Calculated properties

| Compound | Case | Theory | Remark | net growth per cycle of aluminum at a deposition temperature of 400 °C [atoms/nm²] | net growth per cycle of nickel at a deposition temperature of 400 °C [atoms/nm²] |
|---|---|---|---|---|---|
| thermal ALD of NiAl on Al-terminated NiAl(100) from Ni(tmeda)Cl2, then Al(CH3)3, then H2 | doses: 10 Pa for 2 s then 100 Pa for 10 s then 100 Pa for 10 s, with 5 s purges, tmeda: tetramethylethylenediamine | a mean-field microkinetic model on rev-vdW-DF2 (worse than guessing on published processes) | this model missed its lab check; growth from the precursor alone may be false; the precursor already loosens a ligand as it lands; the model has no sink for the precursor's carbon, so any that stays limits growth; saturation is unsure, as dense layers rebuild the surface; growth, off the film's composition, with solid C favoured; the amount may depend on the film's assumed reach; the co-reactant alone keeps depositing its own metal | 7.2 | 3.2 |